DFT results

[r2SCAN+rVV10] Pd-Au-Bi compound PdAuBi₃ (space group P2₁/m): ρ = 12.03 g/cm³, decomposition energy ΔE_d (compound minus competing phases) = 48 meV per atom, E_coh = 3.27 eV per atom, D(E_F) = 0.39 per eV per atom
[rev-vdW-DF2] magnesium aluminum telluride MgAl₂Te₄ (space group P6₃mc): ρ = 4.49 g/cm³, decomposition energy ΔE_d (compound minus competing phases) = 32 meV per atom
[r2SCAN+rVV10] Li2MgCl4 (space group Cmmm): ρ = 2.24 g/cm³, decomposition energy ΔE_d (compound minus competing phases) = -2 meV per atom, E_coh = 3.64 eV per atom
[r2SCAN] NSY₂ (space group R3̄m): ρ = 5.24 g/cm³, decomposition energy ΔE_d (compound minus competing phases) = 9 meV per atom, E_coh = 6.10 eV per atom, D(E_F) = 0.31 per eV per atom
[PBEsol] cobalt silicide CoSi₄ (space group P4/mmm): ρ = 4.10 g/cm³, decomposition energy ΔE_d (compound minus competing phases) = 82 meV per atom, D(E_F) = 0.24 per eV per atom
[r2SCAN] lanthanum tantalum oxide LaTa₃O₉ (space group Pmma): ρ = 7.53 g/cm³, decomposition energy ΔE_d (compound minus competing phases) = 16 meV per atom, E_coh = 7.40 eV per atom
[r2SCAN] As₆BeSi₃Zn₂ (space group I4̄2d): ρ = 4.52 g/cm³, decomposition energy ΔE_d (compound minus competing phases) = 12 meV per atom, E_coh = 3.44 eV per atom
[r2SCAN+rVV10] As₃LiSi₂ (space group Cc): ρ = 3.77 g/cm³, decomposition energy ΔE_d (compound minus competing phases) = 31 meV per atom, E_coh = 3.66 eV per atom